According to rVV10, triclinic Sn2GeTeSe3 (#1) has a density of states within about 0.4 eV of the Fermi level of 0.374 states/eV per atom.
According to DFT-r2SCAN, HgScAu (P63/mmc) has a density of states within about 0.4 eV of the Fermi level of 0.525 states/eV per atom and an energy relative to the P-62m structure of -27.65 meV/atom.
According to DFT-r2SCAN, orthorhombic Ag5Pt5Sn2 (#47) has a density of states within about 0.4 eV of the Fermi level of 0.435 states/eV per atom.
At the AM05 level, Sn5SiGe6 (P3m1) (-2% biaxial strain in the (0001) plane) shows a density of states within about 0.4 eV of the Fermi level of 0.097 states/eV per atom, an energy relative to the unstrained cell of 8.956 meV/atom and a mean in-plane stress, positive in tension of -2.653 GPa.
At the DFT-HSE06 level, orthorhombic ScRhSn (#62) shows a density of states within about 0.4 eV of the Fermi level of 0.303 states/eV per atom.
At the r²SCAN-L level, cubic ScB12 shows a density of states within about 0.4 eV of the Fermi level of 0.082 states/eV per atom.
According to rMS-RPBEl, MoAu4 (C2/m) has a density of states within about 0.4 eV of the Fermi level of 0.668 states/eV per atom and a largest spin moment on one atom of 1.708 μB.
At the TM level, tetragonal Fe5Pt4 (#139) ((001)-layered antiferromagnetic order) shows a density of states within about 0.4 eV of the Fermi level of 0.972 states/eV per atom and a largest spin moment on one atom of 2.611 μB.
According to rev-vdW-DF2+SOC, LaMnNP (P4/nmm) (spins ferromagnetic) has a density of states within about 0.4 eV of the Fermi level of 0.464 states/eV per atom, a largest spin moment on one atom of 1.393 μB and a largest orbital moment on one atom, in size of 0.013 μB.
According to DFT-r2SCAN, Heusler NbRu2Al has a density of states within about 0.4 eV of the Fermi level of 0.074 states/eV per atom.
According to DFT-r2SCAN, tetragonal CrPt (#123) (-3% [001] uniaxial strain, lateral dimensions fixed) has a density of states within about 0.4 eV of the Fermi level of 1.114 states/eV per atom, a largest spin moment on one atom of 2.994 μB, an energy relative to the unstrained cell of 13.08 meV/atom and a uniaxial stress, positive in tension of -10.17 GPa. As measured, unstrained CrPt (CuAu (L1_0) type, P4/mmm) has an ordered moment of 2.24 μB (for Cr, 298 K, neutron diffraction).
At the HSEsol level, monoclinic Rh4PtNi (#6) shows a density of states within about 0.4 eV of the Fermi level of 0.479 states/eV per atom, a spin polarisation near the Fermi level of -41.74 % and a largest spin moment on one atom of 1.494 μB.
At the DFT-r2SCAN level, monoclinic Cu2SiSe3 (#8) (Cm ordered phase, 50% dissimilar pairs) shows a density of states within about 0.4 eV of the Fermi level of 0.251 states/eV per atom and an energy relative to the Imm2 order of 95.14 meV/atom.
At the DFT-r2SCAN level, triclinic Cu2HgPbS3Se (#1) (P1 ordered phase, 67% dissimilar pairs) shows a density of states within about 0.4 eV of the Fermi level of 0.404 states/eV per atom and an energy relative to the Cm order of -8.420 meV/atom.
According to DFT-PBEsol, hexagonal ordered HfZrCSe0.5S0.5 (#187) (P-6m2 ordered phase, 37% dissimilar pairs) has a density of states within about 0.4 eV of the Fermi level of 0.201 states/eV per atom and an energy relative to the P-6m2 order with 32% unlike pairs of 1.049 meV/atom.
According to MS-PBEl, VSe2 (P-3m1) (spins alternating (10-10) planes) has a density of states within about 0.4 eV of the Fermi level of 0.546 states/eV per atom and a largest spin moment on one atom of 1.153 μB.